Computed values

formula, space group, case, method, remark, formation enthalpy [eV/atom]
PtCeSi, #109, -, HSE06, -, -1.24
SnTiZr₂S₂Se₆, #8, superlattice with a 1 + 1 repeat, r2SCAN, doubtful: it includes the strain energy of another functional's geometry, -1.22